Q: What does DFT-HSE06 give for the (0 1 0) surface plane of monoclinic Zn3Ni7 [C2/m, #12] (5.4-Å-thick slab) (remark: doubtful: it includes the strain energy of another functional's geometry)?
A: The specific surface energy is 1.4 J/m^2.

Task: estimate the DFT-PBEsol result for a neutral native phosphorus interstitial in tetragonal TaP [I4_1md, #109] (36-atom supercell, P-rich conditions) (remark: doubtful).
Answer: formation energy E_f 3.9 eV

Task: estimate the DFT-r2SCAN result for YCu3Ga2 [P6/mmm].
Answer: unit cell dimension a 5.250 Å and length of lattice vector c 3.930 Å

Q: What does DFT-PBEsol give for monoclinic Au3AgCs6I2 [C2, #5]?
A: The enthalpy of formation is -0.6 eV/atom.

Task: estimate the DFT-r2SCAN result for monoclinic AlIn3Sb4 [C2/m, #12].
Answer: mean atomic volume 27 A^3/atom

Experiment gives SiC (6H, P63mc) an electron affinity of 3.8 eV.
Q: What does DFT-HSE06 give for a 2D form of rhombohedral SiC [R3m, #160] (2-layer) (remark: doubtful)?
A: The electron affinity χ is 2.4 eV.

Q: What does DFT-PBEsol give for the (1 0 0) surface plane of orthorhombic CuCN2 [Cmcm, #63] (7.4-Å-thick slab)?
A: The work function φ is 5.5 eV.

Task: estimate the OFR2 result for orthorhombic SnZn5Ca6 [Immm, #71] (remark: doubtful: it includes the strain energy of another functional's geometry).
Answer: enthalpy of formation -0.3 eV/atom

Task: estimate the DFT-HSE06 result for the (110) surface of InGaAsSb [P2221] (13.0 Å film).
Answer: calculated energy gap 1.1 eV

Task: estimate the PET-OMat-S (machine-learned potential) result for monoclinic InTlSe [C2/m, #12].
Answer: enthalpy of formation -0.4 eV/atom

Task: estimate the DFT-PBEsol result for the (1 1 0) surface plane of tetragonal AuMn2Zr3 [P4/mmm, #123] (8.9-Å-thick slab).
Answer: specific surface energy 1.9 J/m^2

Task: estimate the HISS result for a neutral native scandium interstitial in monoclinic Sc6GeSe2S3 [C2/m, #12] (cell size N_atoms = 36).
Answer: density of states within about 0.4 eV of the Fermi energy 0.355 states/eV per atom

Q: What does DFT-PBEsol give for antimony on the copper site in MoCuO4-III (1-in-4 replacement) (remark: not the ground state)?
A: The density of states within about 0.4 eV of the Fermi energy is 0.301 states/eV per atom, the total spin magnetic moment of the cell is 0.000 μ_B and the maximum atom-resolved spin moment is 0.000 μ_B.

Q: What does SevenNet-0 (machine-learned potential) give for orthorhombic Pd2GdSiGe [Cmcm, #63]?
A: The enthalpy of formation is -0.9 eV/atom.

Task: estimate the HISS result for the (0 0 1) surface plane of orthorhombic In6TiSc5 [Immm, #71] (6.6-Å-thick slab).
Answer: density of states within about 0.2 eV of the Fermi energy 0.577 states/eV per atom, DOS spin polarization near EF -12.09 % and maximum atom-resolved spin moment 1.732 μ_B

Q: What does DFT-HSE06 give for a neutral Cd-on-Sb antisite in CdSbSe2I [C2/m] (30-atom cell)?
A: The calculated largest spacing between adjacent energy levels near the Fermi level is 1.903 eV and the calculated E_gap (HOMO-LUMO) is 0.000 eV.

Task: estimate the v2-sregTM result for the neutral zirconium vacancy (6-fold site) in tetragonal Zr3Ge2 [P4/mbm, #127] (cell size N_atoms = 30).
Answer: density of states within about 0.4 eV of the Fermi energy 0.726 states/eV per atom

Q: What does optB88-vdW give for neutral interstitial copper in tetragonal Ga5InP6 [P-4m2, #115] (cell size N_atoms = 24)?
A: The calculated largest spacing between adjacent energy levels near the Fermi level is 0.497 eV and the calculated E_gap (HOMO-LUMO) is 0.000 eV.

Task: estimate the SevenNet-0 (machine-learned potential) result for a neutral Pb interstitial in SrPbTeO6 [P312] (27-atom cell, from the pure elements).
Answer: formation energy E_f 0.3 eV

Task: estimate the DFT-r2SCAN result for boron on the carbon site (next to 6 Ti) in trigonal Al2TaTi3C2 [P3m1, #156] (with 12.5% boron).
Answer: unit cell dimension a 3.065 Å, length of lattice vector c 13.82 Å, average nearest-neighbor distance at the 6-coordinate dopant site 2.155 Å and ΔV/V (per-atom volumes) 0.931 %

Task: estimate the r²SCAN+rVV10+SOC result for rhombohedral LuHCl [R-3m, #166].
Answer: mean atomic volume 17 A^3/atom

Q: What does DFT-r2SCAN give for tin on the silicon site in orthorhombic Au2ScMgSi2 [Amm2, #38] (1-in-8 replacement)?
A: The density of states within about 0.4 eV of the Fermi energy is 0.296 states/eV per atom.

Task: estimate the LAK result for monoclinic CuScBaSe3 [P2_1/m, #11] (remark: doubtful: it includes the strain energy of another functional's geometry).
Answer: enthalpy of formation -1.6 eV/atom

Task: estimate the DFT-HSE06 result for a slab model of the (0001) surface of IrRu2O6 (thickness ≈ 8 Å, indexed as {111} in the underlying cubic cell, Se substituted for the outermost O) (remark: doubtful: the cells may be in different spin or electronic states, so their differences needn't come from the stated change).
Answer: work function φ 5.3 eV